Calculated properties

| Compound | Symmetry | Theory | Result |
|---|---|---|---|
| rhombohedral CsRbAuBr | R3m, #160 | r2SCAN+rVV10 shifted to the HSE06 gap | photon energy at which the direct absorption coefficient reaches 1 μm⁻¹ 3.64 eV; calculated absorption edge offset above Eg 0.25 eV; photon energy at which the direct absorption coefficient reaches 10 μm⁻¹ 3.73 eV; α at 589 nm (direct transitions only) 0.00 per μm; η_max of an ideal 0.5 μm thick solar cell (direct transitions only) 0.7 % |
| trigonal NaTlZnF6 | P-31c, #163 | r2SCAN shifted to the HSE06 gap | static index of refraction (electronic only) 1.51; ε∞ 2.28; 589 nm refractive index 1.53; birefringence in the long-wavelength limit 0.051; Δn at 589 nm 0.054; reciprocal dispersive power 52 |
| Li3Nd2HoS6 | C2/m | r2SCAN | electron effective mass for density of states calculations 1.2 m0; NC (300 K) 3.2e+19 cm^-3; CB1–CB2 separation 0.52 eV; mh 0.97 m0; m*_DOS,h 2.2 m0; 300 K effective density of valence-band states NV 8.3e+19 cm^-3 |
| trigonal EuB12H12 | P31c, #159 | r2SCAN shifted to the HSE06 gap | photon energy at which the direct absorption coefficient reaches 1 μm⁻¹ 4.66 eV; calculated absorption edge offset above Eg 0.00 eV; photon energy at which the direct absorption coefficient reaches 10 μm⁻¹ 4.70 eV; α at 589 nm (direct transitions only) 0.00 per μm; η_max of an ideal 0.5 μm thick solar cell (direct transitions only) 0.0 % |
| monoclinic Y3Mg2Zn2 | C2/m, #12 | r2SCAN | ε2 at 3 eV excluding the intraband (Drude) term 12; ε2 at 5 eV excluding the intraband (Drude) term 5.2 |
| rhombohedral Rb3Np3SnS8 | R-3m, #166 | r2SCAN+rVV10 | calculated smallest direct gap 0.17 eV |
| orthorhombic CuPaSn2S5 | Cmc21, #36 | r2SCAN+rVV10 | hull distance 29 meV atom⁻¹; atomization energy per atom 4.66 eV per atom; calculated density 5.45 g/cm^3; heat of formation with spin-orbit effects included -0.962 eV per atom |
| orthorhombic CaMg3O4 | Cmmm, #65 | r2SCAN | shear modulus 108 GPa; Young's modulus 262 GPa; transverse contraction ratio 0.21; calculated density 3.51 g/cm^3; modulus of hydrostatic compression 149 GPa; universal anisotropic index 0.10 |
| monoclinic Bi2AsS2 | C2/m, #12 | HSE06 | calculated smallest direct gap 0.68 eV; calculated band gap including spin-orbit coupling 0.12 eV; calculated Eg^dir (with SOC) 0.12 eV |
| rhombohedral Na4Pu3HfS8 | R-3m, #166 | r2SCAN | average atomic basin volume of sodium from Bader analysis 9.5 Å³; average atomic basin volume of plutonium from Bader analysis 20.8 Å³; average atomic basin volume of hafnium from Bader analysis 12.9 Å³; average atomic basin volume of sulfur from Bader analysis 31.7 Å³ |
| orthorhombic DyPd2Ga | Pnma, #62 | r2SCAN | enthalpy of formation -0.9 eV per atom |
| monoclinic Ag2NiRhO4 | P2/m, #10 | r2SCAN+U | stiffness matrix element C44 13.5 GPa; stiffness matrix element C55 13.9 GPa; stiffness matrix element C66 58.1 GPa; stiffness matrix element C15 2.1 GPa; stiffness matrix element C25 -1.4 GPa; stiffness matrix element C35 -1.9 GPa |
| monoclinic C18H15ClO4 | P21, #4 | r2SCAN+rVV10 | Bader partial charge averaged over C sites 0.21 e; Bader partial charge averaged over H sites 0.08 e; Bader partial charge averaged over O sites -1.18 e; Bader partial charge averaged over Cl sites -0.24 e |
| monoclinic SrLaCoRuO6 | Pc, #7 | r2SCAN+U | electron effective mass for density of states calculations 11 m0; NC (300 K) 9.5e+20 cm^-3; spacing of the two lowest conduction bands in the spin channel of the CBM 0.00 eV; mh 5.1 m0; m*_DOS,h 6.9 m0; 300 K effective density of valence-band states NV 4.5e+20 cm^-3 |
| tetragonal Sc3AgGa12 | P4/mmm, #123 | r2SCAN | plasma energy 5.33 eV; root mean square (RMS) electron velocity on the Fermi surface 7.40 ×10⁵ m/s; figure of merit ρ0λ 14.0 ×10⁻¹⁶ Ω m²; minimum plasma frequency 4.24 eV; ωp,max 5.80 eV; resistivity × MFP along the best axis 12.1 ×10⁻¹⁶ Ω m² |
| monoclinic Zr6Nb2O17 | C2, #5 | r2SCAN | VB1–VB2 splitting 0.09 eV |
| tetragonal SrRuRhB2 | I-4m2, #119 | r2SCAN | unscreened intraband plasma energy 3.85 eV; lowest of the three principal unscreened plasma energies 2.09 eV; energy of the lowest plasmon mode 13.84 eV; solar-weighted absorptance of an optically thick sample 62 %; light transmittance τv of a 10 nm layer 38 %; width of the photon-energy range with hyperbolic dispersion 0.18 eV |
| tetragonal TiNbMo2 | P4/mmm, #123 | r2SCAN | ε2 at 3 eV excluding the intraband (Drude) term 19; ε2 at 5 eV excluding the intraband (Drude) term 16 |
| monoclinic MgTe3O8 | C2/c, #15 | r2SCAN with spin–orbit coupling | r²SCAN energy gap with spin-orbit interaction 2.74 eV |
| rutile HfO2 | - | r2SCAN | distance between the nearest hafnium and oxygen atoms 2.09 Å |
| trigonal LaGaI | P-3m1, #164 | HSE06 | calculated band gap including spin-orbit coupling 0.00 eV |
| C10H14B2Cl4N2O4Pt | P-1 | r2SCAN+rVV10 | cohesion energy calculated with SO coupling 4.73 eV per atom |
| monoclinic Hf2RhAs | P21/m, #11 | r2SCAN | ε2 at 0.5 eV excluding the intraband (Drude) term 52; ε2 at 0.75 eV excluding the intraband (Drude) term 29; ε2 at 1 eV excluding the intraband (Drude) term 24; ε2 at 1.25 eV excluding the intraband (Drude) term 25; ε2 at 1.5 eV excluding the intraband (Drude) term 20; ε2 at 2 eV excluding the intraband (Drude) term 16 |
| cubic Rb2CaVCl6 | Fm-3m, #225 | r2SCAN+U+rVV10 | average atomic basin volume of rubidium from Bader analysis 29.0 Å³; average atomic basin volume of calcium from Bader analysis 12.4 Å³; average atomic basin volume of vanadium from Bader analysis 11.1 Å³; average atomic basin volume of chlorine from Bader analysis 31.6 Å³ |